- AlGa4AsSb4 (010) [Cm], 8.5 Å film: r²SCAN calculated direct band gap 1.201 eV
- EuPtSi [P213], neutral Eu-on-Pt antisite, 24-atom cell, from the pure elements: r²SCAN defect formation energy 4.20 eV
- vanadium gold copper carbide V4AuCuC2 [P-6m2], neutral vanadium vacancy (site 1 of 2), 32-atom cell: GGA-PBEsol electronic density of states near the Fermi level (within about 0.4 eV) 0.752 states/eV per atom
- BaCaZn intermetallic [P4/mmm], (110) surface, 8.2 Å film: HSE calculated energy band gap 0.00 eV